First-principles data

Task: estimate the r2SCAN result for ZrRhGa2 in Cmcm.
Answer: resistivity–mean free path product along the worst axis 23.9 ×10⁻¹⁶ Ω m²